Computed values

ωB97M-V//PBE0-D3(BJ) predicts that the gas-phase reaction SiMe2Cl2 + NH3 → SiMeCl2(NH2) + CH4 (remark: not checked against measurements; the barrier from the reactants' complex may be much higher) has an enthalpy of activation, ΔH‡, at T = 298 K for a single step, with separated reactants as the zero of enthalpy of 199.8 kJ mol⁻¹, a Gibbs free energy of activation at 298 K and 1 bar (one step, relative to separated reactants) of 242 kJ mol⁻¹, a Gibbs free energy of activation at 500 K and 1 bar (one step, relative to separated reactants) of 272 kJ mol⁻¹ and a Gibbs free energy of activation at 700 K and 1 bar (one step, relative to separated reactants) of 302 kJ mol⁻¹.
ωB97M-V//ωB97X-D3(BJ) gives the gas-phase silylation reaction SnCl₂ + SiH₄ → Sn(SiH₃)Cl + HCl (remark: not checked against measurements) an enthalpy barrier at 298 K with respect to the free reactants on the singlet potential energy surface of 144.5 kJ mol⁻¹.
r2SCAN+rVV10 gives Ge-alloyed polar Pca2₁ Hf₀.₅Zr₀.₅O₂ with Ge on 6.25% of cation sites (in-plane lattice fixed to the polar phase's (001) plane at +2% biaxial strain, most stable orientation of this phase, one Hf₁₅Zr₁₅Ge₂O₆₄ special quasirandom structure) a mean Ge charge state from Bader partitioning, positive for electron loss of 2.52 e, a mean Hf charge state from Bader partitioning, positive for electron loss of 2.73 e, a mean Zr charge state from Bader partitioning, positive for electron loss of 2.69 e and a mean O charge state from Bader partitioning, positive for electron loss of -1.35 e.
r2SCAN ΔSCF on r2SCAN+rVV10 geometries gives a C atom (bonded to O and 2 C; one of 2 alike) of intact adsorbed acetylacetone (enol) on amorphous Al₂O₃ with 7.2 F atoms/nm² (adsorption density 0.90 nm⁻²) (remark: not checked against measurements; one small patch, and a learned potential made the glass; the surface is metastable, as it has a lower form) an initial-state part of the C 1s shift (relative to C bonded to O and 2 C in gaseous Hacac, 1.25, 1.43 and 1.50 Å from its heavy neighbours) of 2.06 eV.
HSE06 gives tetragonal (P42/nmc) Hf0.5Zr0.5O2 with Fe on 18.8% of the cation sites and compensating vacancies on 4.69% of the O sites (stress-free, one quasi-random Hf13Zr13Fe6O61 cell) (remark: not checked against measurements; the tetragonal cell is distorted, and is tetragonal only on average) a direction-averaged optical permittivity of 4.61.
RPBE ΔSCF on r2SCAN+rVV10 geometries predicts that a surface Ti atom (bonded to 6 Si, and to O of the adsorbate; 0.2 Å below the adsorbate-free surface's top heavy atom) beside reacted O2 (split into 2 × O (on Si and Ti)) on bare C54-TiSi2(001) (coverage 0.64 per nm²) (remark: its lab check passed, but had no case like this; the thin slab distorts; the surface is metastable, as it has a lower form; other products may be lower) has a XPS chemical shift of Ti 2p3/2 from the substrate component of 0.20 eV.
rev-vdW-DF2 gives F-covered Mo(111) surface (atomic F adlayer) (surface cell area 1.2 nm²) (remark: the surface itself rearranges) a ΔEf per adsorbate at 17.5 nm^-2 vs. F₂(g), mean of -3.54 eV and a ΔEf per adsorbate at 20.0 nm^-2 vs. F₂(g), mean of -3.46 eV.
transition-state theory on r2SCAN+rVV10 gives the reaction N-[C4H8O]* + Mo(NtBu)2(NMe2)2 → N-Mo(NtBu)2(NMe2)* + [C4H8O]NMe2* (Mo(NtBu)2(NMe2)2 = bis(tert-butylimido)bis(dimethylamido)molybdenum) at a full inhibitor layer of butanal (bound by butanal → C4H8O*; 0.9 per nm²) on a-Si₃N₄ with 4.3 NH₂/nm² and 4.3 NH/nm² (1.16 nm² supercell, gas pressure 10 Pa) (remark: not checked against measurements; crowded by its periodic images; from a constrained structure, not a true saddle; its edge-sharing tetrahedra may be unusually reactive; one patch of a glass that a learned potential made; the final products' energy is unknown; the slab has a lower form; with estimated vibrations) a log10 of net reaction events per site per second at 150 °C, disregarding competing reactions of -53.3, a log10 of net reaction events per site per second at 250 °C, disregarding competing reactions of -44.0 and a log10 of net reaction events per site per second at 350 °C, disregarding competing reactions of -37.6.
r2SCAN gives a Si dangling bond back-bonded to three O atoms near the interface of SiO₂ on the polar (0001) and (000-1) faces of 4H-SiC (4.6 Å into the amorphous SiO2 from interface 1, the Si face, (0001), of 4H-SiC against SiO2, total charge 0, reaction: Si-H + H′2 → Si-H′ + HH′) (remark: one path at one site in one model; the same calculation in HSE06 missed its lab check) an energy of the reaction's starting structure, taking the isolated uncharged passivated site plus H₂ in vacuum as zero of 0.00 eV, a transition state (TS) energy with the non-interacting neutral passivated defect and H₂ gas molecule as the reference of 2.80 eV and a product-state energy referenced to the isolated neutral passivated defect and gaseous H₂ of 0.03 eV.
PBEsol (partly with r2SCAN force constants) + T-matrix and Boltzmann transport gives Sc on Sn's site in rutile SnO2 in P42/mnm (charge -1, no free-carrier scattering, 1e20 defects/cm³, averaged over directions) (remark: the same calculation in r2SCAN missed its lab check on dopants that give free carriers) a κ_lat at room temperature with the defects modeled as pure mass disorder of 34.3 W/mK.
HSE06 predicts that Sb_C in cubic diamond (C) (lowest-energy configuration for each charge state) (remark: it may have changed its form) has a change in defect formation energy at +1% strain under uniaxial stress along [110] for charge state 0, most favorable orientation of -622 meV.
optB88-vdW//r2SCAN+rVV10 predicts that the reaction O-H* + BuCHCH2 → O-(BuCHCH2·H)* (BuCHCH2 = 1-hexene) on a-SiO₂ (4.1 OH/nm²) (1.45 nm² supercell) (remark: not checked against measurements; one patch of a glass that a learned potential made; the slab has a lower form) has an E(adsorbed products) − E(separated reactants), with the surface annealed of -1.33 eV.
r2SCAN-D4//ωB97X-D3(BJ) predicts that the reaction AlCl₃(C₂H₄)(g) → AlCl₂(C₂H₄)(g) + Cl(g) (remark: not checked against measurements) has a 0 K bond dissociation energy of 4.26 eV.
PBE0-D3(BJ) predicts that gaseous ZrCl3(hmds) (hmds: bis(trimethylsilyl)amido) has a dipole moment μ of 4.02 D, a HOMO energy level of -7.73 eV, a computed HOMO–LUMO gap of 5.79 eV, an E_ZPE of 611.8 kJ mol⁻¹, a standard molar entropy at 298 K of 658 J/(mol K) and a harmonic wavenumber of the strongest infrared band of 897 cm⁻¹.
r2SCAN+rVV10//rev-vdW-DF2 gives the CH₃I adsorbate on the Si termination of TiSi(210) (axis convention b < c < a) (remark: the same calculation in rev-vdW-DF2 missed its lab check on binding energies) a Gibbs adsorption energy within the harmonic approximation at 200 °C and 10 Pa of 0.17 eV, a Gibbs adsorption energy within the harmonic approximation at 300 °C and 10 Pa of 0.39 eV and a Gibbs adsorption energy within the harmonic approximation at 400 °C and 10 Pa of 0.61 eV.
ωB97M-V/SMD//B3LYP-D4 gives the second intermediate in the aqueous cleavage of the Si-O bond of Si(OH)3-OTi(OH)3 (a cluster model of a silicate of Ti) by H3PO4 (3 further explicit waters, etchant at 1 mol/L, associative path; at this point: adduct) a WBI(Si–O_leaving) of 0.43, a charge of the central Si in Knizia's intrinsic atomic orbital scheme of 1.88 e and an intrinsic atomic orbital (IAO) charge of the departing oxygen of -0.79 e.
r2SCAN+rVV10 gives the tetragonal (P42/nmc) phase of ZrO₂ doped with Nd on 18.8% of cation sites, with 4.69% of the O sites vacant for charge compensation (σ = 0, single SQS configuration, Zr₂₆Nd₆O₆₁) (remark: not checked against measurements; the tetragonal cell is distorted, and is tetragonal only on average; nearer to cubic than to tetragonal) a min(apc, bpc, cpc) of 5.180 Å, a median of the three pseudocubic lattice parameters of 5.188 Å and a largest of the three pseudocubic cell lengths of 5.199 Å.
r2SCAN+rVV10//rev-vdW-DF2 gives solid Ti(C11H21Si2)(C5H4SiMe3)Cl2 (C11H21Si2 has SMILES C[Si](C)(C)c1cc[c-]([Si](C)(C)C)c1, C5H4SiMe3 has SMILES C[Si](C)(C)c1cc[cH-]c1) (molecular solid crystallizing in P21/c, primitive cell containing 4 formula units) (remark: the same calculation in rev-vdW-DF2 missed its lab check on differences between like compounds) an electronic energy change on sublimation (no vibrational terms) of 153.5 kJ mol⁻¹ and an enthalpy of sublimation at 298 K, estimated as the static sublimation energy minus 2RT of 148.6 kJ mol⁻¹.
a collision-limit estimate on ωB97M(2)//PBE0-D3(BJ) predicts that the gas-phase reaction AsI3 → AsI2 + I (remark: not checked against measurements) has a log10 of an upper bound on the high-pressure rate constant in s⁻¹ at 200 °C of -3.0, a log10 of an upper bound on the high-pressure rate constant in s⁻¹ at 300 °C of 0.5 and a log10 of an upper bound on the high-pressure rate constant in s⁻¹ at 400 °C of 2.9.
HSE06 predicts that O on Si's site in diamond cubic Si in Fd-3m (in its lowest form at each charge) (remark: a charge isn't stable at this strain) has an ε(+1/0) − E_VBM at ΔV/V = -1.5% (hydrostatic) of -0.075 eV, a charge transition level ε(+1/0) relative to the VBM at -2% biaxial strain in the (001) plane, most favorable defect orientation of -0.499 eV, a charge transition level ε(+1/0) relative to the VBM at +2% biaxial strain in the (001) plane, most favorable defect orientation of -0.062 eV and an ε(+1/0) − E_VBM for the lowest-energy orientation under [110] uniaxial stress at -1% strain of -0.098 eV.
DD-PBE0 predicts that F on O's site in amorphous Ga2O3 (at an O site originally bonded to Ga at 1.83 Å, Ga at 1.90 Å, Ga at 1.93 Å) (remark: a learned potential made the glass; not checked against measurements; one site in one model) has a ΔE for filling V_O with ½F₂ (q = 0 → +1, EF = E_CBM, negative if favorable) of -3.12 eV and a ΔE for filling V_O with ½F₂ (q = +2 → +1, EF = E_CBM, negative if favorable) of -6.20 eV.
HISS gives an O-vacancy defect with H and F added, near the a-HfO₂/a-In₃GaZn₂O₈ heterointerface (d_int = 0.1 Å (in a-HfO₂, from interface #1)) (remark: one site in one model; a lower structure may be missing; not checked against measurements) a binding energy (positive if bound) relative to a free H atom and a free F atom (charge +2 before and after) of 7.34 eV, a binding energy (positive if bound) relative to a free H atom and a free F atom (Fermi level at the VBM of amorphous In3GaZn2O8) of 7.34 eV, a binding energy (positive if bound) relative to a free H atom and a free F atom (Fermi level at mid-gap of amorphous In3GaZn2O8) of 7.34 eV and a binding energy (positive if bound) relative to a free H atom and a free F atom (Fermi level at the CBM of amorphous In3GaZn2O8) of 7.34 eV.
r2SCAN-D4//PBE0-D3(BJ) gives the gas-phase reaction InCl(NH2)2 → In(NH2)2 + Cl (remark: not checked against measurements) a bond dissociation enthalpy at 298 K of 385.9 kJ mol⁻¹.
LAK gives D022 Al₃Hf (TiAl3 prototype, Pearson symbol tI8) (remark: not checked against measurements) a resistivity–mean free path product for transport along a, constant-λ approximation of 14.8 ×10⁻¹⁶ Ω m², a resistivity–mean free path product for transport along c, constant-λ approximation of 15.9 ×10⁻¹⁶ Ω m² and a direction-averaged ρ₀λ product (constant mean free path approximation) of 15.2 ×10⁻¹⁶ Ω m².
r2SCAN predicts that an In atom (bonded to 5 O; 2.66 Å from the defect) at interstitial H (charge +1; as a hydroxyl; nearest metals Zn at 2.5 Å, Zn at 2.5 Å, In at 2.7 Å, Ga at 3.0 Å and Ga at 3.0 Å) in amorphous InGaZnO₄ cooled from the melt at 270 K/ps (remark: such values missed their lab check, which had only other elements; a learned potential made the glass) has a C_Q (e²qQ/h) of ¹¹⁵In of 192 MHz and an asymmetry parameter η of the electric field gradient tensor of 0.88.
transition-state theory on RPBE with r2SCAN+rVV10's prefactor predicts that an isolated Au adatom at the A-type step (square microfacet) of Cu(111) (remark: the same calculation in r2SCAN+rVV10 missed its lab check on barriers) has a single-path rate of adatom descent at the step via the hopping mechanism at 25 °C of 850000 s⁻¹, a single-path rate of adatom descent at the step via the hopping mechanism at 100 °C of 1.5e+07 s⁻¹, a single-path rate of adatom descent at the step via the hopping mechanism at 250 °C of 3.8e+08 s⁻¹ and a single-path rate of adatom descent at the step via the hopping mechanism at 400 °C of 2.3e+09 s⁻¹.
PBEsol predicts that the (Hᵢ–Nb_Mo) defect complex in molybdenite (MoS₂) in P6₃/mmc (2H polytype, at the measured lattice, charge 0, Cs symmetry, local vibrational mode: the 3rd highest of 3, a bend or wag of H across its bond to S) (remark: the structure may be metastable in r2SCAN; may lie within the host's longitudinal optical band) has an ω_harm of 455 cm⁻¹.
rev-vdW-DF2 predicts that Cr(CO)₆ on an initially clean (100) surface of TiN (adsorbed without dissociation, 0.86/nm²) (remark: the same calculation in r2SCAN+rVV10 missed its lab check) has an E_ads (negative for stable adsorption) of -1.21 eV.
r2SCAN with semicore states predicts that a Ga atom (bonded to 5 O at 1.84 to 2.12 Å) in amorphous 2:1:2 indium-gallium-zinc oxide (pristine structure from quench run 1) (remark: such values missed their lab check; a learned potential made the glass) has a ⁷¹Ga quadrupolar coupling constant C_Q of 19.4 MHz.
PBEsol predicts that S on N's site in rock-salt ZrN in Fm-3m (remark: not checked against measurements) has a triply degenerate eigenvalue of the elastic dipole tensor (> 0 for dilatation of the crystal) of 17.9 eV.
HSE06 ΔSCF on r2SCAN geometries gives a Ga atom (neighbours O at 1.80, 1.80, 1.85 and 1.91 Å; nearest metal Zn at 2.98 Å; 2.42 Å from the defect) at interstitial H (charge +1; as a hydroxyl; nearest metals Ga at 2.4 Å, Zn at 2.5 Å, Ga at 3.2 Å, In at 3.3 Å and In at 3.6 Å) in amorphous 1:1:2 indium-gallium-zinc oxide (remark: not checked against measurements; a learned potential made the glass; without the cell's charged background, about 0.2 eV higher per unit of positive charge) a ΔBE(Ga 2p) relative to the Ga mean in the defect-free film of 0.19 eV.
r2SCAN gives Al in Fm3̄m (sheared along [112̄] on the (111) plane with hydrostatic pressure held at 8 GPa, remaining stresses relaxed, stress and strain referenced to the hydrostatically compressed crystal) a relative volume change at 1.4% shear strain of 0.0 %, a relative volume change at 3.5% shear strain of 0.1 %, a relative volume change at 7% shear strain of 0.3 %, a relative volume change at 10.5% shear strain of 0.5 % and a relative volume change at 14% shear strain of 0.8 %.